First-principles data

Q: What does r²SCAN give for Ca6Zn5Si in Cmmm?
A: The nearest neighbours (Ca–Zn) is 3.10 Å and the nearest neighbours (Ca–Si) is 3.12 Å.

Q: What does r2SCAN+rVV10 give for CdInBr3 in Pnma?
A: The electron mass (along a) is 0.51 m_e, the electron mass (along b) is 0.53 m_e and the electron mass (along c) is 19 m_e.